Simulation summary

DFT-r2SCAN run on Ni6 Si1 Ti1 [Fm-3m] finished: volume = 10.9 Å³ per atom
DFT-HSE06 run on Cs1 O8 W2 Y1 [P2/c] finished: volume = 16.6 Å³ per atom
DFT-r2SCAN run on ScNbN2 [P63/mmc] finished: volume = 10.8 Å³ per atom
DFT-r2SCAN run on I4 In1 K1 [I41/amd] finished: volume = 52.8 Å³ per atom